| Formula | Space group | System | Method | Remark | Result |
|---|---|---|---|---|---|
| TaNbCN | P-6m2 | 4:4 superlattice | PET-MAD-S 1.6 (machine-learned potential) | - | ΔH_f -0.86 eV/atom |
| Cu2TlInSe2S2 | P-4 | 2 + 2 superlattice | PET-OMat-S (machine-learned potential) | - | G_VRH 20.88 GPa; E_VRH 55.40 GPa; Poisson's ratio from the Hill-averaged bulk and shear moduli 0.327; v_L (polycrystal) 3.754 km/s; S-wave velocity of the polycrystalline material 1.904 km/s; Debye temperature from elastic wave velocities 220.0 K |
| ZrAsBr | - | sheet, two layers, parallel, As over As | PBE+D3(BJ) | - | length of lattice vector a 3.775 Å; mean NN distance 2.690 Å; height difference Δz between the highest and lowest atoms 9.531 Å; spacing d between monolayer centers in the bilayer 6.244 Å |
| HfTe2 | - | sheet, two layers, parallel, Te over a deeper Te | PBE+D3(BJ) | - | electron work function 4.75 eV |
| Ag2YInTe4 | P222_1 | 2:2 superlattice | PET-OMat-S (machine-learned potential) | - | bulk modulus 35 GPa |
| Li2InAs | P4/mmm | - | MS2 | - | DOS within ~0.4 eV of E_F 0.297 states/eV per atom |
| Fe2Co3Pt3 | P-4m2 | - | r2SCAN | doubtful: it includes the strain energy of another functional's geometry | ΔH_f -0.21 eV/atom |
| SrEuTl4 | P-6m2 | 1 + 1 superlattice | PET-OMat-S (machine-learned potential) | - | Debye temperature from elastic wave velocities 132.5 K |
| ThNCl | P4/nmm | - | r2SCAN | - | G_VRH 44.83 GPa; E_VRH 115.2 GPa; c11 184.0 GPa; c12 61.52 GPa; c13 60.56 GPa; c33 101.6 GPa |
| Cu2ScGaO4 | P-3m1 | 1:1 superlattice | SevenNet-l3i5 (machine-learned potential) | - | G_VRH 47.21 GPa; E_VRH 127.8 GPa; largest normal-mode wavenumber at the simulation cell's Brillouin-zone center 729.7 cm⁻¹; Poisson's ratio from the Hill-averaged bulk and shear moduli 0.353; v_L (polycrystal) 6.322 km/s; S-wave velocity of the polycrystalline material 3.010 km/s |
| MoSeTe | - | two-dimensional crystal, bilayer, 180° twist, Te on top of Se | rev-vdW-DF2 | - | length of lattice vector a 3.418 Å; mean NN distance 2.606 Å; height difference Δz between the highest and lowest atoms 10.91 Å; spacing d between monolayer centers in the bilayer 7.425 Å |
| Al2Ga2P2AsSb | C2 | 1:1 superlattice | PBEsol | - | density 4.111 g/cm³; mean NN distance 2.412 Å; length of lattice vector a 8.036 Å; lattice parameter b 11.30 Å; length of lattice vector c 5.683 Å; lattice parameter β (conventional cell) 135.0 ° |
| LaCeCu2Sn2 | P-6m2 | 2:2 superlattice | PBEsol | - | theoretical VBM–CBM gap 0.00 eV |
| TiZrN2 | P-6m2 | - | PBE | - | volume 11.0 Å³ per atom |
| GeC | - | two-dimensional crystal, bilayer, parallel stacking, C over Ge | SCAN | doubtful | electron affinity χ 2.93 eV |
| In4AlGaN6 | Pm | 1:1 superlattice | B3LYP | - | theoretical VBM–CBM gap 1.63 eV |